With DFT-r2SCAN, we obtain for Mo₃Nb₂HfN₆ (P3m1) ([1-100] axis strained uniaxially by -1.5%) an average DOS within approximately ±0.4 eV of the Fermi level of 0.373 states/eV per atom, an energy relative to the unstrained structure of 2.882 meV atom⁻¹ and a σ_uniaxial (tensile > 0) of -6.163 GPa.